First-principles data

At the rev-vdW-DF2 level, an adsorbed layer of CH3C on Al-terminated NiAl(100) (cell cross-section 1.0 nm^2) (remark: not checked against measurements; a forced packing, past saturation) shows a mean formation energy per adsorbate (12.1 per nm², against CH4(g) and H2(g)) of 3.19 eV. According to r2SCAN+rVV10, the reaction Si-N + CH3OH → Si-OCH3 + H-N of one molecule with one Si-N bond in amorphous-phase Si2N2O (single representative site, r(Si–N) = 1.72 Å, 4 N on the target Si, 3 Si on the leaving N, angles to the bond 118°/128°, before the molecule is introduced) (remark: a learned potential made the glass) has a Bader charge of the attacked Si of 3.10 e and a Bader charge of the leaving N of -2.32 e. At the DD-RSH-CAM level, Ge on Zn's site in MgZn7Se8 (F-43m) (an ordered alloy, on the 4b site with 4 Se neighbours at a mean 2.47 Å) (remark: a further charge may be stable) shows a highest stable charge of 2 e and a lowest stable charge of 0.00 e. According to PBEsol on r2SCAN geometries, interstitial Rh in borosilicate glass at 4 B : 15 Si (averaged over the lowest-energy site in each cell) (remark: not checked against measurements; the glass is a bond-switching model; inside a band) has a transition level above valence band (+3/+2) of -0.92 eV. According to r2SCAN ΔSCF on r2SCAN+rVV10 geometries, an O atom (in C6MoO5; bonded to C; one of 5 alike) of reacted Mo(CO)6 (split into C6MoO5 (on Al) and O (on Al)) on Al(111) (clean surface) (adsorbed at a surface density of 0.91 × 10¹⁴ per cm²) (remark: its lab check passed, but had no case like this; other products may be lower) has a core-level O 1s binding energy (from the Fermi level, calibrated to one measured line) of 532.79 eV. According to r2SCAN on HSE06 geometries, a S–Li defect pair (S_{N}–Li_{Ga}) in wurtzite GaN (charge +1, spin 1, about Cs symmetry, nucleus: Li with 3 N at 1.88 to 2.13 Å, 1 S at 2.29 Å and 1 Ga at 2.69 Å, part of the defect, 2.12 Å from the atom with the most spin) has a quadrupole coupling eQVzz/h of ⁷Li of 0.28 MHz and a net spin on the atom (in its Voronoi cell) of 0.053 electrons. According to one-shot HSE06 on r2SCAN+rVV10 orbitals and geometries, an isolated slab with 6 metal-atom layers built from bulk antipolar Pbca ZrO2 in the (001) orientation (both faces clean, 1 O vacancy and 2 substitutional La (Zr site, mid-film) per 53 Å² cell, (hkl) in the 10.1 × 5.3 × 5.1 Å setting) (remark: not checked against measurements; the doped film is only metastable) has a solution energy (taking up hexagonal La2O3 and giving off monoclinic ZrO2) of 0.301 eV per La. At the r2SCAN+rVV10 level, NH2 adsorbed on TiN(111) with F occupying all sites of the next N layer (non-dissociative adsorption, θ = 1.08 nm⁻²) (remark: an idealized termination; a bond of the surface opens) shows a net Bader charge on the adsorbate of -0.62 e, a work function change on adsorption of -0.01 eV and a magnitude of the adsorbate's Hirshfeld spin moment of 0.00 μB. According to rev-vdW-DF2, CH3F adsorbed on Co/Si-terminated CoSi2(110) (remark: this method missed its lab check) has an adsorption energy (negative if bound) of -0.27 eV and a formation energy (against CH4(g), HF(g) and H2(g)) of 0.84 eV. According to hybrid DFT (HSE06), a Sr–C defect pair (Sr_{Hf}–C_{O}) in HfO2 (Pca21, #29) (lowest-energy configuration for each charge state) (remark: the supercell may bias an open shell's anisotropy; not checked against measurements) has a transition level above the valence band top at a hydrostatic volume change of -1.5% (+1/0) of 3.334 eV, a transition level above the valence band top at -2% biaxial strain in the (001) plane (+1/0) of 3.216 eV and a transition level above the valence band top at -1% strain under uniaxial stress along [100] (+1/0) of 3.283 eV. At the r2SCAN with a full core hole level, an O atom (neighbours Ga at 1.86 Å (which has 4 O), Ga at 1.88 Å (4 O), Ga at 1.96 Å (3 O); 2.9 Å from the defect) at an O vacancy (charge 0; the missing O was bonded to 3 Ga; nearest metals Ga at 1.4 Å, Ga at 1.5 Å, Ga at 2.3 Å, Ga at 2.7 Å and Ga at 3.4 Å) in amorphous In-Ga oxide (In:Ga = 1:5) (1 eV broadening, energy scale calibrated to ZnO's measured peak) (remark: such values missed their lab check; a learned potential made the glass; includes a lasting rearrangement of the glass) shows an onset of the O K-edge absorption (where the cross-section reaches 0.25 Mb) of 533.06 eV, a centroid of the O K-edge absorption (over 528 to 548 eV) of 538.62 eV, a peak energy of the O K-edge absorption (1st of 3 peaks) of 535.1 eV, a peak energy of the O K-edge absorption (2nd of 3 peaks) of 537.4 eV and a peak energy of the O K-edge absorption (3rd of 3 peaks) of 546.1 eV. At the RPBE + dilute-defect thermodynamics level, an additional atom of aluminum in Al2Cu (I4/mcm, #140) (occupying a Cu site after displacing its Cu atom) (remark: not checked against measurements) shows an effective formation energy at low temperature (stoichiometric crystal) of 1.30 eV. At the hybrid DFT (HSE06) level, an As-on-O substitution (As_{O}) in ZrPbO3 (Pbam, #55) (substitutional on Wyckoff letter e (multiplicity 4), CN(Zr) = 2, CN(Pb) = 2, overall mean neighbour distance 2.33 Å) (remark: this charge state isn't settled) shows a distance from the As atom to its nearest neighbour, Zr (charge -1) of 2.54 Å and a displacement of the As atom from the lattice site (charge -1) of 0.04 Å. At the r2SCAN with half a core hole level, an O atom (neighbours Ga at 1.85 Å (which has 4 O), Ga at 1.87 Å (4 O), Zn at 1.94 Å (3 O); 2.62 Å from the defect) at an O vacancy (charge 0; the missing O was bonded to 2 In, 1 Ga and 1 Zn; nearest metals Zn at 1.7 Å, In at 2.1 Å, In at 2.1 Å, Ga at 2.5 Å and In at 3.3 Å) in amorphous oxide with a metal composition of In:Ga:Zn = 1:2:1 (1 eV broadening, energies calibrated against the measured ZnO peak) (remark: such values missed their lab check; a learned potential made the glass) shows an onset of the O K-edge absorption (where the cross-section reaches 0.25 Mb) of 532.74 eV, a centroid of the O K-edge absorption (over 528 to 548 eV) of 539.15 eV, a peak energy of the O K-edge absorption (1st of 4 peaks) of 534.6 eV, a peak energy of the O K-edge absorption (2nd of 4 peaks) of 537.9 eV, a peak energy of the O K-edge absorption (3rd of 4 peaks) of 543.1 eV and a peak energy of the O K-edge absorption (4th of 4 peaks) of 546.0 eV. At the binary-encounter-Bethe (BEB) theory on G0W0 levels//ωB97X-D3(BJ) level, gaseous As(NH2)(NHtBu)2 (name: aminobis(tert-butylamino)arsine) (remark: not checked against measurements) shows a total electron-impact ionization cross section at 8 eV of 0.0414 Å², a total electron-impact ionization cross section at 10 eV of 0.608 Å², a total electron-impact ionization cross section at 12 eV of 1.76 Å², a total electron-impact ionization cross section at 15 eV of 5.39 Å², a total electron-impact ionization cross section at 20 eV of 13.4 Å² and a total electron-impact ionization cross section at 30 eV of 24.9 Å². According to DFT (r2SCAN), a Sr–Si defect pair (Sr_{La}–Si_{La}) in hexagonal La2O3 (net charge -2 e) (remark: such values missed their lab check) has an initial-state O 1s binding-energy shift from the perfect crystal (one atom 3.6 Å from the defect's centre, the lower in value of 2 sorts there) of -0.55 eV, an initial-state O 1s binding-energy shift from the perfect crystal (one atom 3.6 Å from the defect's centre, the higher in value of 2 sorts there) of -0.43 eV, an initial-state O 1s binding-energy shift from the perfect crystal (one atom 4.1 Å from the defect's centre, the lower in value of 2 sorts there) of -0.45 eV, an initial-state O 1s binding-energy shift from the perfect crystal (one atom 4.1 Å from the defect's centre, the higher in value of 2 sorts there) of -0.35 eV, an initial-state O 1s binding-energy shift from the perfect crystal (one atom 4.7 Å from the defect's centre) of -0.24 eV and an initial-state O 1s binding-energy shift from the perfect crystal (one atom 4.8 Å from the defect's centre) of -0.48 eV.